Simulation summary

1. MgLa14Bi (space group P4/mmm), neutral antisite Mg on the La sublattice (site 5 of 5), 32 atoms per supercell: rMS-RPBEl (remark: doubtful: the cells may differ in a second way, such as a distortion that only some of them made, so their differences needn't come from the stated change) DOS within ~0.4 eV of EF 1.339 states/eV per atom